When orthorhombic BrCuHgSe (Pmma) is calculated with r2SCAN+rVV10, the EFG tensor eigenvalue Vzz for Cu is 2.49 ×10²¹ V/m², the ηQ(Cu) is 0.23, the absolute value of eQV_zz/h at the copper nucleus is 13.2 MHz, the highest Cu NQR frequency is 6.67 MHz, the EFG tensor eigenvalue Vzz for Se is -22.4 ×10²¹ V/m² and the ηQ(Se) is 0.19.

When tetragonal intermetallic Nb5Ir4Au (P4/mmm) is calculated with r2SCAN meta-GGA, the interband ε2 at 0.5 eV is 88, the interband ε2 at 0.75 eV is 48, the interband ε2 at 1 eV is 33, the interband ε2 at 1.25 eV is 21, the interband ε2 at 1.5 eV is 16 and the interband ε2 at 2 eV is 24.

When antiperovskite IrMn3N is calculated with r2SCAN meta-GGA, the DOS at the Fermi level is 0.31 per eV per atom.

We ran r2SCAN meta-GGA on tetragonal intermetallic MoRu3Ga2 (P4/mmm) and found that its absolute value of eQV_zz/h at the gallium nucleus is 3.59 MHz and its highest Ga NQR frequency is 1.80 MHz.

When triclinic C19H24Cl2N2O9 (P1) is calculated with r2SCAN+rVV10, the average QTAIM charge of C is 0.12 e, the average QTAIM charge of H is 0.13 e, the average QTAIM charge of O is -1.06 e, the average QTAIM charge of N is -1.21 e and the average QTAIM charge of Cl is 3.29 e.

We ran r2SCAN meta-GGA on PrCuGe2 (Cmcm) and found that its real permittivity ε′ at 633 nm is -3.7 and its imaginary permittivity ε″ at 633 nm is 23.

We ran r2SCAN meta-GGA on CaBeZr2N4 (Cmcm) and found that its DOS effective mass md* of the conduction band is 0.43 mₑ, its conduction band effective density of states Nc at 300 K is 7.1e+18 cm⁻³, its energy separation to the next conduction band is 0.51 eV, its effective mass (holes) is 0.97 mₑ, its DOS effective mass m*_DOS (holes) is 2.6 mₑ and its valence-band effective DOS at 300 K is 1e+20 cm⁻³.

When tetragonal intermetallic Hf5MoRu4 (P4/mmm) is calculated with r2SCAN meta-GGA, the DOS at the Fermi level is 0.42 per eV per atom.

As measured, Ho2S3 (monoclinic, P21/m) has a band gap of 2.58 eV. We ran HSE06 hybrid DFT on orthorhombic holmium sulfide (Ho2S3) (Pnma) (remark: 4f levels left out) and found that its calculated direct gap Eg^dir is 1.35 eV.

When tetragonal magnesium indium rhodium oxide (MgInRhO4) (P4_122) is calculated with r2SCAN meta-GGA, the average QTAIM charge of Mg is 1.76 e, the average QTAIM charge of In is 1.84 e, the average QTAIM charge of Rh is 1.36 e and the average QTAIM charge of O is -1.24 e.

When CuTa2Se5 (Cmcm) is calculated with r2SCAN+rVV10, the CIELAB lightness is 67, the redness (a*) is 5, the CIELAB b* (+ yellow, − blue) is 0.00 and the chroma (C*ab) is 5.

We ran r2SCAN meta-GGA on tetragonal intermetallic CrMnNi2 (I4/mmm) and found that its bulk modulus B is 159 GPa.